Formula  Space group  Case  Method  E_vac − EF [eV]
(100) tetragonal Zn3Al5 surface  P4/mmm, tetragonal  top layer half a layer of Zn2Al2, then ZnAl3  r²SCAN  4.2